Compound; Space group; Method; Remark; Result
Zn₃Zr₃Sc₂; Immm; r²SCAN; -; "colour CIELAB (L*) 79; colour CIELAB (a*) -1; colour CIELAB (b*) 2; colour CIELAB (C*) 2"
Ni₆Eu₃Si₂; Im3̄m; r²SCAN; -; "quadrupole coupling size (Ni) 10.4 MHz; highest NQR line (Ni) 5.23 MHz; field gradient Vzz (Si) 0.53 ×10²¹ V/m²; field gradient's asymmetry (Si) 0.00"
Zn₂CsSbBr₈; R3̄; r²SCAN+rVV10 shifted to the HSE06 gap; -; "refractive index at long wavelengths 2.08; electronic permittivity 4.31; refractive index at 589 nm 2.18; birefringence at long wavelengths 0.011; birefringence at 589 nm 0.014; Abbe number 13"
In₄AgTi₂; I4/mmm; r²SCAN; -; "log moment slope with log volume 2.10; hydrostatic bulk modulus 75.8 GPa"
Rh₃TiLa₂P₄; P4̄m2; r²SCAN; -; "nearest neighbours (Rh–P) 2.35 Å; nearest neighbours (Ti–P) 2.51 Å; nearest neighbours (La–P) 3.11 Å"
RuRb₄H₆; R3̄c; r²SCAN+SOC; -; "valence spin splitting 0.00 meV; valence spin splitting coefficient α 0.00 eV Å; conduction spin splitting 0.00 meV; conduction spin splitting coefficient α 0.00 eV Å"
boron nitride; P6̄m2; r²SCAN+SOC; -; "valence spin splitting 0.00 meV; conduction spin splitting 0.00 meV"
Ca3Cu6Sn5; Immm; r²SCAN; -; "interband ε2 (3 eV) 12; interband ε2 (5 eV) 6.7"
Al₃HfSc₄; P4/mmm; r²SCAN; -; "colour CIELAB (L*) 79; colour CIELAB (a*) 4; colour CIELAB (b*) 2; colour CIELAB (C*) 4"
LaSnGe; Cmcm; r²SCAN; -; states at the Fermi level 0.46 per eV per atom
Bi₂In₂Ca; Cmcm; r²SCAN+rVV10; -; states at the Fermi level 0.42 per eV per atom
Ga₂CoFe₄; R3̄m; r²SCAN; -; "elastic constant (C11) 273 GPa; elastic constant (C12) 107 GPa; elastic constant (C13) 62.0 GPa; elastic constant (C33) 318 GPa; elastic constant (C44) 50.2 GPa; elastic constant (C14) 34.8 GPa"
MnCaO₂; Fd3̄m; r²SCAN+U shifted to the HSE06 gap; -; "onset of direct absorption at 10 per μm 5.58 eV; direct absorption at 589 nm 0.00 per μm; efficiency of an ideal solar cell 0.5 μm thick by direct absorption 0.0 %"
V2Rh3; Immm; r²SCAN; metallic, and in good metals electrons carry most of the heat; "bulk over shear modulus 2.64; longitudinal sound speed 6.15 km/s; transverse sound speed 3.08 km/s; mean sound speed 3.46 km/s; Debye temperature 432 K; minimum lattice thermal conductivity 1.2 W/(m K)"
Rh₂CoRb₃S₆; C2/m; r²SCAN; -; "field gradient Vzz (Co) 0.195 ×10²¹ V/m²; field gradient's asymmetry (Co) 0.33; quadrupole coupling size (Co) 1.98 MHz; highest NQR line (Co) 0.419 MHz; field gradient Vzz (Rh) 1.53 ×10²¹ V/m²; field gradient's asymmetry (Rh) 0.04"
C₁₀H₈Br₂CdCl₂N₂; P2₁/c; r²SCAN+rVV10; -; "energy above hull 297 meV/atom; cohesive energy 4.66 eV/atom; density 2.51 g/cm³"